Re substituting for Si (site 2 of 2) in Fe2P-type Pd₂Si (5.56% Re substitution) was studied in mBEEF, where its density of states within about 0.4 eV of the Fermi level equals 0.252 states/eV per atom.
Within PBEsol, ScCoPdAl (space group No. 216) is found to have a net moment of 0.11 μB/atom.
Al6N4AsP (space group Cm) was studied in r2SCAN, where its mean electron mass equals 0.37 m_e.
Within HISS, N substituting for O (2-fold site) in NaBiHf₂O₆ (space group No. 12) (site fraction 1/18) (remark: doubtful) is found to have a calculated widest gap near the Fermi level of 2.789 eV.
Within r2SCAN, VAu (space group No. 11) is found to have a shortest distance between two atoms of 2.473 Å.
A neutral B interstitial in Y2Ir4GeSi3 (space group P-4m2) (30-atom cell) was studied in r2SCAN+SOC, where its density of states within about 0.4 eV of the Fermi level equals 0.370 states/eV per atom.
Zn substituting for Cu in CuAu-ordered CuAlSe₂ (site fraction 1/8) was studied in rVV10 (remark: doubtful: the moment doesn't fit the electron count, so bands are partly filled on this k-mesh), where its net spin moment of the cell equals 0.883 μB and its largest spin moment on one atom equals 0.056 μB.
A neutral P vacancy (next to 4 Al) in ordered Ga₀.₂₅Al₀.₇₅P (space group No. 38) (relative to the pure elements, supercell of 32 atoms) was studied in HSE06 (remark: doubtful: it includes the strain energy of another functional's geometry), where its defect formation energy equals 4.67 eV.
The (010) face of PtPdTe₂Se₂ (space group No. 7) (film thickness 6.5 Å) was studied in HISS+SOC, where its calculated band gap equals 1.12 eV.
Within vdW-DF2, a neutral S vacancy (site 3 of 6) in Mo3VS6Se2 (space group P3m1) (36-atom cell, from the pure elements) (remark: doubtful: it includes the strain energy of another functional's geometry) is found to have a defect formation energy of 2.40 eV.
The (010) surface of Pt3S2Se2Te2 (space group Cm) (5.8 Å film) was studied in r2SCAN (remark: doubtful), where its work function equals 5.11 eV.
Mg₄La₂NdAg₄ (space group No. 71) was studied in r2SCAN (remark: doubtful: it includes the strain energy of another functional's geometry), where its energy of formation equals -0.08 eV/atom.